Mo–O bond cleavage in MoO₂(OH)-OMoO₂OH (a cluster model of MoO₃) by H₂SO₄ in aqueous solution, 1 M pre-complexed etchant, +3 explicit H2O, new metal-ligand bond forms first by LC-ωPBE-D3(BJ)/SMD//B3LYP-D4 (remark: this method missed its lab check; includes the metal's uptake of water; the metal may hold too few waters; forms with a further bridge, which can be much lower, were left out) -> relative Gibbs energy of the pre-reactive complex (25 °C, separated reactants as zero) -4.2 kJ/mol, G_rel of the 1st TS (forming Mo–O bond, 25 °C, zero at separated reactants) 13.2 kJ/mol, relative Gibbs energy of intermediate 1 (bond intact, new group other than H2O on the metal center, 25 °C, separated reactants = 0) -8.6 kJ/mol, Gibbs energy ΔG of transition state 2 (transfer of hydrogen) relative to the infinitely separated reactants at 25 °C 16.8 kJ/mol, free energy of intermediate 2, with the bond unbroken and a new non-aqua ligand on the metal centre, relative to the isolated reactants at 25 °C 10.3 kJ/mol, free energy at 25 °C of the third activated complex (cleavage of the Mo-O bond) with the separated reactants taken as zero 32.8 kJ/mol
the aqueous cleavage of the Si-Ge bond of SiH2(OH)-GeH3 (a cluster model of SiGe) by F⁻ with NH4⁺, 3 further explicit waters, etchant at 1 mol/L, its parts already together, associative path by ωB97M-V/SMD//B3LYP-D4 (remark: this method missed its lab check) -> electronic complexation energy (reactant complex minus separated reactants) -45.4 kJ/mol, ΔE‡_el (separated reactants → TS1, Si-F bond formation) -21.2 kJ/mol, electronic energy of INT1 (adduct) relative to the isolated reactants -33.8 kJ/mol, electronic energy ΔE of the second TS (rupture of the Si–Ge bond) measured from the separated reactants -20.5 kJ/mol, E_elec rel. to isolated reactants (2nd intermediate, bond broken, new group on centre) -34.7 kJ/mol, electronic energy of the hydrogen-transfer transition state (TS3) referenced to the infinitely separated reactants -17.8 kJ/mol
Si2N2O (space group Cmc21), C on N's site next to N on O's site, in its lowest form at each charge by HSE06 (remark: the supercell may bias an open shell's anisotropy; not checked against measurements) -> (+1/0) charge transition level above the VBM at -1.5% hydrostatic volume change 0.876 eV, (+1/0) charge transition level above the VBM at +1.5% hydrostatic volume change 0.800 eV, CTL (+1/0) referenced to the valence band edge, -2% in-plane biaxial strain on (001) 0.966 eV, CTL (+1/0) referenced to the valence band edge, +2% in-plane biaxial strain on (001) 0.793 eV, Fermi level above EV at which the stable charge state changes between +1 and 0, at -1% strain under uniaxial stress along [100] 0.854 eV, Fermi level above EV at which the stable charge state changes between +1 and 0, at +1% strain under uniaxial stress along [100] 0.813 eV
alpha-Al2O3 (space group R-3c), C on O's site next to Cl on O's site, charge 0, spin 1/2, about C1 symmetry, nucleus: C with 4 Al at 1.90 to 1.97 Å, part of the defect and with the most spin by HSE06 -> ¹³C isotropic hyperfine parameter a_iso 39.5 MHz, dipolar ¹³C hyperfine coupling constant T (A∥ = a_iso + 2T) 65.2 MHz, ∫(ρ↑ − ρ↓) dV over the atom's Voronoi cell 0.731 electrons, spin-up minus spin-down s occupation in the atom's PAW sphere 0.018 electrons, PAW-sphere p spin population of the atom 0.364 electrons
intermediate in the aqueous cleavage of the B-O bond of B(OH)F-OSi(OH)3 (a cluster model of borosilicate glass) by HO2⁻ (keeping its O-O bond), 3 further explicit waters, etchant at 1 mol/L, associative path; at this point: adduct by B3LYP-D4/C-PCM -> distance between the central B and the leaving O 1.447 Å
4H-silicon carbide, S_{C}-Mg_{Si}, 4H polytype, charge 0, C3v symmetry, local vibrational mode: the 2nd highest of 3, mostly of atoms other than the defect's Mg, 2-fold degenerate, in a phonon gap by r2SCAN -> fraction of the mode's kinetic energy on a nearby Si atom (smaller contribution of 2 such atoms) 0.04
silicon-I, Te_{Si}-Te_{Si}, spin-1/2 defect with charge +1 in a roughly C_3v configuration by r²SCAN on HSE06 geometries (remark: probably depends on the cell's size) -> integrated spin density summed over all Si sites 0.96 electrons, integrated spin density summed over all Te sites 0.04 electrons
fluorinated (001) surface of monoclinic HfO₂ with a bridging F coverage of 7.6 nm⁻², surface Hf atom (bonded to 4 O and 2 F, and to Br of the adsorbate; 0.9 Å below the adsorbate-free surface's top heavy atom) beside reacted HBr (split into Br (on Hf) and H (on O)), areal coverage of 0.95 per square nanometer by HSE06 ΔSCF on r²SCAN+rVV10 geometries (remark: its lab check passed, but had no case like this; one of several forms of this termination; the surface is metastable, as it has a lower form; other products may be lower; less sure for a transition metal in a compound) -> Hf 4f7/2 BE shift from the substrate signal 0.48 eV